| formula | space group | functional | result |
|---|---|---|---|
| β-CNb2 | - | DFT-PBEsol | wavenumber of the lowest-lying optical phonon at the Brillouin zone centre (negative if imaginary) 144.0 cm^-1 |
| B2GaInN4 | I-42m, No. 121 | r2SCAN+D3(BJ) | wavenumber of the lowest-lying optical phonon at the Brillouin zone centre (negative if imaginary) 210.9 cm^-1; direction-averaged optical dielectric constant 5.847; directionally averaged long-wavelength refractive index 2.418; birefringence n∥ − n⊥ relative to the optic axis 0.114 |
| AsCuLi2S4 | I-42m, No. 121 | MACE-MPA-0 (machine-learned potential) | elastic stiffness coefficient c44 20.46 GPa; Poisson's ratio (Hill) 0.303; polycrystalline longitudinal sound velocity 4.619 km/s; vt (polycrystal) 2.457 km/s; Debye temperature (elastic) 301.4 K |
| AlN4ScY2 | P2/m, No. 10 | PET-OMAD-S (machine-learned potential) | Hill shear modulus 109.0 GPa; Hill-averaged Young's modulus 271.7 GPa; Poisson's ratio (Hill) 0.246; polycrystalline longitudinal sound velocity 7.844 km/s; vt (polycrystal) 4.550 km/s; Debye temperature (elastic) 655.6 K |